- gaseous SiH2(NHMe2), name: (dimethylamine)dihydridosilicon: ωB97M-V//ωB97X-D3(BJ) (remark: the ion is at best metastable) Si 3p share of the extra electron's orbital in the fragmented anion 99 %, root-mean-square radius of the extra electron's orbital in the fragmented anion 2.0 Å
- gaseous SiCl2(NCMe), name: (acetonitrile)dichlorosilicon: ωB97M-V//ωB97X-D3(BJ) Si 3p share of the extra electron's orbital in the fragmented anion 84 %, Cl 3p share of the extra electron's orbital in the fragmented anion 13 %, root-mean-square radius of the extra electron's orbital in the fragmented anion 2.0 Å
- gaseous SiCl2(SMe2), name: dichloro(dimethyl sulfide)silicon: ωB97M-V//ωB97X-D3(BJ) Si 3p share of the extra electron's orbital in the fragmented anion 84 %, Cl 3p share of the extra electron's orbital in the fragmented anion 12 %, root-mean-square radius of the extra electron's orbital in the fragmented anion 1.9 Å
- gaseous SiF(NH3), name: amminefluorosilicon: ωB97M-V//ωB97X-D3(BJ) Si 3p share of the extra electron's orbital in the fragmented anion 93 %, F 2p share of the extra electron's orbital in the fragmented anion 5 %, root-mean-square radius of the extra electron's orbital in the fragmented anion 2.0 Å